First-principles data

We ran TASK on H_i near the SiO₂/Si(001) interface at a biaxial strain of ε = −1.5% (5.7 Å into the amorphous SiO2 from interface 1, bonded to 1 O at charge +1, bonded to 1 Si at charge -1) (remark: one site in one model; one charge is only metastable; its depth differs with its charge; the same calculation in HSE06 missed its lab check) and found that its (0/-1) charge transition level above the Si VBM is -0.10 eV.
When an O vacancy near the interface of a HfO₂ and SiO₂ bilayer on Si(001), HfO₂ outermost (3.6 Å into the amorphous HfO2 from interface 3, the second interface of SiO2 with HfO2, at a site bonded to 3 Hf) is calculated with TASK (remark: one site in one model; not converged with the cell's size; a lower structure may be missing; the same calculation in HSE06 missed its lab check), the (+2/0) charge transition level above the Si VBM is 0.52 eV.